Simulation summary

the study of a defect in HSE06 (with r2SCAN's lattice and size correction) run on BeCdSi2P4 (I-4), Cr on Si's site finished: defect acceptor ionization energy EA − EV calculated with HSE06 = 0.85 eV, HSE06-calculated depth ΔE of the deepest defect level from the closer of Ec and Ev = 0.85 eV
HSE06 hybrid DFT run on ordered AgGaTe1.5S0.5 (C2, no. 5) finished: computed min. direct gap = 1.44 eV
r2SCAN meta-GGA run on columbite MgNb2O6 finished: ε_elec from r2SCAN = 4.51
r2SCAN meta-GGA run on AsCoOY (P4/nmm, no. 129) (remark: the magnetic order is undecided) finished: largest atomic magnetic moment = 0.59 μ_B, saturation magnetisation μ_0M_s = 0.11 T, modulus of the electron spin polarization P(EF) = 35 %, energy of the lowest non-ferromagnetic order relative to the ferromagnetic state = 0.0 meV per magnetic atom
r2SCAN meta-GGA run on wurtsalt ZnZrN2 (P3m1) (remark: no self-trapped carrier was found) finished: stabilization energy due to electron self-trapping = 0.00 eV, small electron polaron binding energy on a metal or metalloid site = 0.00 eV
r2SCAN meta-GGA run on Ag18NiN6Se5O18 (P3) finished: E_form = -0.05 eV/atom
HSE06 hybrid DFT run on Ag2GaAlSe4 (I-4) finished: computed min. direct gap = 1.88 eV, computed Eg (with SOC) = 1.83 eV
r2SCAN+rVV10 run on Co2NbSe2 (Pnma) finished: crystal density = 7.11 g/cm^3, decomposition energy ΔEd (compound minus competing phases) = 186 meV atom⁻¹, cohesive energy of the solid = 4.88 eV/atom, N(EF) = 0.33 per eV per atom
r2SCAN meta-GGA run on Cu3ScSe3 (R-3, no. 148), (11-26) slab finished: E_surf = 0.39 J m⁻²
r2SCAN+rVV10, without spin-orbit coupling, at 300 K run on AlGeO3 (P-31m, no. 162) finished: electron effective mass for density of states calculations = 0.45 m_0, m*_DOS,h = 1.01 m_0
band alignment (HSE06, as a correction to r2SCAN+rVV10) run on orthorhombic O4SnW, (010) slab finished: HSE06 carrier barrier min(ΔEc, ΔEv) from Si = -0.08 eV, energy barrier for hole transfer from silicon at the most stable face with the HSE06 hybrid functional = -0.08 eV, HSE06 conduction band offset at the most stable surface relative to Si = 0.87 eV
r2SCAN meta-GGA run on O-AlNbTi2, (110) slab finished: workfunction = 4.02 eV